Computed values

Formula; Case; Theory; Remark; Result
pristine Ru(0001); "reaction Ru(acac)3 → C15H20O6Ru* + H* (by C-H scission; Ru(acac)3 = tris(acetylacetonato)ruthenium) at a full inhibitor layer of butanethiol (bound by BuSH → C4H9S* + ½ H2; 5.7 per nm²), surface cell area 1.57 nm²"; optB88-vdW//r2SCAN+rVV10; "not checked against measurements; a surface atom is drawn up, over an unknown barrier; from a constrained structure, not a true saddle"; "TS energy relative to separated reactants 2.99 eV; surface reaction barrier starting from the adsorbed state 4.02 eV; shift of the transition-state energy by the inhibitor, inhibited less uninhibited surface, each at its best site 5.71 eV"
pristine Cu(111); "reaction HfCl4 → HfCl3* + Cl* at a full inhibitor layer of butyltrihydroxysilane (bound by Si(nBu)(OH)3 → SiC4H11O3* + ½ H2; 5.4 per nm²), surface cell area 1.48 nm²"; rev-vdW-DF2//r2SCAN+rVV10; "not checked against measurements; from a constrained structure, not a true saddle; includes a rearrangement of the surface; the reference layer relaxed to a lower form; the top may be a constrained point on the way into the layer"; "TS energy relative to separated reactants 1.59 eV; shift of the transition-state energy by the inhibitor, inhibited less uninhibited surface, each at its best site 2.23 eV"
O-covered TiN(111) (1 ML O in the sites the next N layer would occupy), 1/3 of the O carrying H; "reaction O-[C6H11]* + Ru(EtCp)2 → O-Ru(EtCp)* + [C6H11]EtCp (Ru(EtCp)2 = bis(ethylcyclopentadienyl)ruthenium) at a full inhibitor layer of 3-hexyne (bound by hexyne + H* → C6H11*; 3.1 per nm²), less one molecule per cell,, surface cell area 1.62 nm²"; optB88-vdW//r2SCAN+rVV10; "not checked against measurements; a surface atom is drawn up, over an unknown barrier; from a constrained structure, not a true saddle; other bonds change too"; "TS energy relative to separated reactants 4.48 eV; surface reaction barrier starting from the adsorbed state 5.23 eV"
dried non-crystalline SiO₂ featuring exposed, strained Si sites and free OH groups at an areal density of 1.4 nm⁻²; "reaction [C6H5N]H* + Hf(NMe2)4 → [C6H5N]Hf(NMe2)3* + HNMe2 (Hf(NMe2)4 = tetrakis(dimethylamido)hafnium) at a full inhibitor layer of aniline (bound by aniline → C6H6N* + H*; 1.4 per nm²), surface cell area 1.45 nm²"; optB88-vdW//r2SCAN+rVV10; "not checked against measurements; a higher saddle may lie on the way; an unconfirmed saddle; one patch of a glass that a learned potential made; the slab has a lower form"; "TS energy relative to separated reactants -0.62 eV; surface reaction barrier starting from the adsorbed state 1.46 eV"